Computed values

α-quartz SiO2 (P3221), S on O's site next to Zr on Si's site, net spin 0 μB at charge +2 and 1 μB at charge +1, in a metastable form at charge +1 by HISS (remark: it has rearranged away from the named sites; a lower electronic state was found; such values missed their lab check) → relaxation energy (charge +2, from the geometry of charge +1) 3.19 eV, relaxation energy (charge +1, from the geometry of charge +2) 3.90 eV